formula, symmetry, system, theory, remark, result
half-Heusler PtScSb, -, -2% biaxial strain in the (110) plane, DFT-PBEsol, -, E_strained − E_unstrained 12.74 meV atom⁻¹; mean biaxial stress (tension positive) -5.008 GPa
GaAuZr, F-43m, "+1.5% uniaxial strain along [001], other dimensions held", SevenNet-l3i5 (machine-learned potential), -, "E_strained − E_unstrained 2.054 meV atom⁻¹; uniaxial stress (+ tensile, − compressive) 2.042 GPa"
HfCdN2, R-3m, -0.8% biaxial strain in the (0001) plane, DFT-PBEsol, -, E_strained − E_unstrained 2.199 meV atom⁻¹; mean biaxial stress (tension positive) -3.565 GPa
AlGa2P2As, Cm, "+1.6% uniaxial strain along [100], other dimensions held", DFT-r2SCAN, -, "E_strained − E_unstrained 2.683 meV atom⁻¹; uniaxial stress (+ tensile, − compressive) 2.513 GPa"
ordered CaS0.5Se0.5, P4/mmm, -1.5% biaxial strain in the (001) plane, DFT-r2SCAN, -, E_strained − E_unstrained 5.372 meV atom⁻¹; mean biaxial stress (tension positive) -2.313 GPa
GeSi2, I-4m2, -3% biaxial strain in the (001) plane, Tersoff (force field), -, E_strained − E_unstrained 18.06 meV atom⁻¹; mean biaxial stress (tension positive) -4.701 GPa
WRb3O3F3, R3, +3% shear strain between [1-100] and [11-20], PET-MAD-S 1.6 (machine-learned potential), -, E_strained − E_unstrained 0.515 meV atom⁻¹; shear stress τ 0.311 GPa
Ta2PtPd, Cmmm, "+1.5% biaxial strain in the (001) plane, other dimensions held", optB88-vdW, doubtful, E_strained − E_unstrained 12.10 meV atom⁻¹